First-principles data

a single Sn adatom on Rh(111) | r2SCAN+rVV10 (remark: this method missed its lab check on metal adatoms; the slab's magnetism may be an artefact) | adatom adsorption energy E_ads (gas-phase atom as zero, negative if bound): -4.923 eV
single Co adatom on Mo(110) with Cu in a quarter of its top layer | DFT (PBEsol) (remark: the same calculation in r2SCAN+rVV10 missed its lab check on metal adatoms; functionals disagree on its spin; the added element's arrangement is assumed) | adatom adsorption energy E_ads (gas-phase atom as zero, negative if bound): -5.102 eV